{"compound": "GaAs", "system": "Si_As–Si_As, charge -1, spin 1/2, about C2v symmetry, nucleus: As with 4 Ga at 2.44 to 2.48 Å, 4.01 Å from the atom with the most spin, mean of 4 alike", "method": "DD-PBE0 on HSE06 geometries", "remark": "probably depends on the cell's size; the isotropic part lacks core polarization", "isotropic ⁷⁵As hyperfine coupling a [MHz]": 1.91, "axial ⁷⁵As hyperfine coupling b (A∥ = a + 2b) [MHz]": 6.37}